DFT results

[HSE12s] Sb6S4Se2Te3 (space group Cm), sheet, 2 layers: me* = 0.14 m₀
[SCAN0] KRb₃S₂ (space group P4̄m2, tetragonal), P(S) center, substitution level 1/8 (remark: doubtful): calculated largest energy gap near the Fermi level = 2.413 eV
[GGA-PBEsol] wolframite-type scandium tantalate (space group P2/c, monoclinic), Ge(O) center (next to 2 Sc and 1 Ta), substitution level 1/16: cell length a = 4.801 Å, cell parameter along the b axis = 5.912 Å, c-axis lattice parameter = 5.159 Å, average bond length at the dopant site (3 nearest neighbors) = 2.352 Å, relative variation of the volume per atom = 5.382 %
[r²SCAN] molybdenum ditelluride (MoTe₂), two-dimensional (2D) nanosheet: cell length a = 3.562 Å, separation of the outermost nuclei along the surface normal = 3.578 Å
[r2SCAN+SOC] RhSb₂Sr₆ (space group P6̄2m, hexagonal) (remark: doubtful: it includes the strain energy of another functional's geometry): formation energy = -0.73 eV per atom
[r²SCAN] In₄ScY₃ (space group P4/mmm, tetragonal): cell length a = 3.683 Å, c-axis lattice parameter = 14.99 Å, theoretical density = 6.296 g/cm^3, avg. NN distance rNN = 3.188 Å, minimum distance between any two atoms = 3.088 Å
[HSE] As₂O₈Zn₃ (space group P1̄, triclinic): calculated E_gap = 4.07 eV
[GGA-PBEsol] lead chloride (PbCl₂), film, in (001) orientation,, roughly 9 Å in thickness, outermost Cl sites occupied by Br: ionisation energy = 6.58 eV
[GGA-PBEsol] Na2SiN2 (space group C2/m): bulk modulus B0 = 42 GPa
[BLYP+U] Ti2AlO5 (space group Cmcm), (001) surface, 9.7 Å film: electron affinity (EA) = 3.12 eV
[HSE] Ag₂Al₇Mg₃ (space group R3̄m, rhombohedral), Sn(Al) center (7-fold site), substitution level 1/28: substitution energy E_sub = 0.46 eV
[HSE03] Ca₄MgSn₃ (space group C2/c, monoclinic): DOS near EF (about ±0.4 eV) = 0.582 states/eV per atom